With transition-state theory with Eckart tunneling on PW6B95-D3(BJ)//ωB97X-D3(BJ), we obtain for the gas-phase reaction MoO2Br2 + C6H5OH → MoO2(OC6H5)Br + HBr (second reactant: a molecular model of a phenolic hydroxyl; surface modeled: an oxidised carbon mask, or a resist) (remark: not checked against measurements) a log₁₀[k∞(100 °C)/(cm³ molec⁻¹ s⁻¹)] of -22.6, a log₁₀[k∞(200 °C)/(cm³ molec⁻¹ s⁻¹)] of -21.1, a log₁₀[k∞(300 °C)/(cm³ molec⁻¹ s⁻¹)] of -20.1 and a log₁₀[k∞(400 °C)/(cm³ molec⁻¹ s⁻¹)] of -19.4. With r²SCAN+rVV10, we obtain for antipolar orthorhombic (Pbca) HfO2 with La on 6.25% of the cation sites, Ce on 3.12% of the cation sites and compensating vacancies on 1.56% of the O sites (stress-free, one quasi-random Hf29La2CeO63 cell) (remark: not checked against measurements) a ΔE vs. Pca2_1 of -10.4 meV per formula unit. Calculations on an O2 molecule at an interstitial site in amorphous InGaZnO with an In:Ga:Zn ratio of 2:1:3 (site bordering a void, molecular O2 with S = 1 for q = 0, O–In bond length 2.63 Å, other O without metal bonds) with hybrid DFT (HSE06) (remark: a learned potential made the glass; not checked against measurements, and a related check on crystals missed; one site in one model) yield a trap depth Ec − Et (0/−2) of 0.68 eV, a trap depth Ec − Et (0/−1) of 0.70 eV and a trap depth Ec − Et (−1/−2) of 0.67 eV. Calculations on SiH2N(CH3)2* dissociation to N(CH3)2* and SiH2* on the Si termination of ZrSi2(021) (c < a < b setting) with rev-vdW-DF2 (remark: not checked against measurements) yield a surface reaction energy ΔE, each adsorbate in its own cell of -0.66 eV. Calculations on F at an interstitial site in amorphous In-Ga-Zn oxide (In:Ga:Zn = 2:1:2 at. ratio) (at a site where it rests at charge -1 as a fluoride ion, with F bonded to Ga at 2.09 Å, Zn at 2.10 Å, In at 2.35 Å, Fermi level at the conduction band minimum, against ½F2) with HSE06 (relaxed in HSE06) (remark: a learned potential made the glass; not checked against measurements; one site in one model; the glass itself moved as HSE06 relaxed it) yield an energy of formation for charge state -1 of -2.70 eV. With transition-state theory on r²SCAN+rVV10, we obtain for the reaction [C4H9S]* + MoCl5 → Cl* + [C4H9S]MoCl4 at a full inhibitor layer of butanethiol (bound by BuSH + OH* → C4H9S* + H2O; 5.6 per nm²) on Cu2O(100) with a bridging OH density of 5.6 nm⁻², as a model of the native oxide on Cu (1.43 nm² supercell, gas pressure 10 Pa) (remark: not checked against measurements; a higher saddle may lie on the way; a surface atom is drawn up, over an unknown barrier; from a constrained structure, not a true saddle; includes a rearrangement of the surface; other bonds change too; the top may be a constrained point on the way into the layer; with estimated vibrations) a log10(k_rev/s⁻¹) at 400 °C of 5.3. With r²SCAN+rVV10, we obtain for single cadmium adatom on suspended monolayer WSe2 (1H polytype) without defects (transition state for permeation through the layer) a d⊥ from the sheet mid-plane of 0.87 Å, a Cd Bader charge of 0.47 e, a Hirshfeld spin population of Cd, N↑ − N↓ of 0.10 μB, a net magnetic moment (spin) of 0 μB, a shortest Cd-Se distance of 2.40 Å and a shortest Cd-W distance of 2.61 Å. With ωB97X-D3(BJ), we obtain for gaseous Ga(NEt2)3⁺ (doublet, cation of: tris(diethylamido)gallium) an E_ZPE of 11.402 eV. With HSE06-D3//r²SCAN+rVV10, we obtain for adsorbed H2S on a bare monoclinic HfO2 (001) surface (coverage 0.95 × 10¹⁴ cm⁻², molecular state) (remark: not checked against measurements; the surface is metastable, as it has a lower form; at best metastable, as a reacted form is lower in r2SCAN+rVV10) an adsorption energy (negative if bound) of -1.10 eV. With ωB97M-V/SMD//B3LYP-D4, we obtain for the aqueous cleavage of the Sn-O bond of Sn(OH)3-OSn(OH)2CH3 (a cluster model of a tin-oxo resist) by HF with H3O⁺ (via initial addition of the incoming ligand to the metal, 1 M etchant as a preformed complex, 3 added explicit waters) (remark: this method missed its lab check; includes the metal's uptake of water; the metal may hold too few waters; forms with a further bridge, which can be much lower, were left out) a relative free energy of the product complex (PC) at 25 °C, with the sum of the isolated reactants set to zero of -80.8 kJ mol⁻¹. With HSE06 on r²SCAN geometries, we obtain for an O atom (bonded to 2 Ga and 1 Zn; to 2 Ga and 2 Zn without the defect; 2.74 Å from the defect) at an O vacancy holding one H (charge -1; as H on metal; the missing O was bonded to 2 Ga and 1 Zn; nearest metals Ga at 1.7 Å, Ga at 1.8 Å, Zn at 3.1 Å, Zn at 3.3 Å and In at 3.4 Å) in low-density amorphous structure of InGaZnO4 at 5.24 grams per cubic centimetre (remark: such values missed their lab check; a learned potential made the glass; metals trap two of the electrons, and in HSE06 such forms are almost never as stable as charge +1) a ¹⁷O C_Q of -4.30 MHz. With ωB97M-V//r²SCAN+rVV10, we obtain for H2S adsorbed on amorphous Si3N4 with 4.3 NH2 and 4.3 NH per nm² (coverage 0.86 per nm², intact) (remark: not checked against measurements; one small patch, and a learned potential made the glass; the surface is metastable, as it has a lower form) an adsorption energy (negative if bound) of -0.45 eV. With HSE06 on r²SCAN geometries (VASP), we obtain for substitutional Mg on the In site at the (111) intrinsic stacking fault in InSb (F-43m, #216) (charge state -1, relative to its bulk site on the lower-energy side of the polar fault) (remark: not checked against measurements; uncertain by about 0.005 eV from the potential step across the fault) a site energy at 0.5 Å from the fault center toward the cation face (hexagonal stacking) of -0.003 eV and a segregation energy E_seg (negative if favourable) in locally hexagonal stacking, 3.3 Å from the fault centre on the anion-face side of -0.012 eV. Calculations on an O vacancy (charge +1; the missing O was bonded to 3 Ga; nearest metals Ga at 1.7 Å, Ga at 1.8 Å, Ga at 2.3 Å, Ga at 3.4 Å and Ga at 3.4 Å) in amorphous GaZnO_x (Ga/Zn = 5/1) with LAK on r²SCAN geometries (remark: not checked against measurements; a learned potential made the glass; this form is never the stable one in HSE06) yield a standard deviation of the complete electron paramagnetic resonance line shape from hyperfine coupling to indium, gallium and hydrogen nuclei of 85.7 mT, an rms width of the whole ESR spectrum from In, Ga and H hyperfine coupling with the dominant nucleus omitted of 12.7 mT and a participation ratio (PR) of the spin density as a fraction of a roughly 170-atom cell of 0.038. Calculations on Si dangling bond back-bonded to two N and one O near the Si2N2O/Si(001) interface (3.4 Å into the amorphous Si2N2O from interface 2, total charge 0, reaction: Si-H → bare Si + H on a nearby anion) with DFT (r2SCAN) (remark: one path at one site in one model; not checked against measurements) yield a reaction energy of 2.62 eV. With HSE06-D3//r²SCAN+rVV10, we obtain for adsorbed H2O on a fluorinated monoclinic ZrO2 (-111) surface carrying 18.0 F atoms per nm² (coverage 0.75 × 10¹⁴ cm⁻², molecular state) (remark: not checked against measurements; the surface is metastable, as it has a lower form; a bond of the surface opens) an adsorption energy (negative if bound) of -1.10 eV.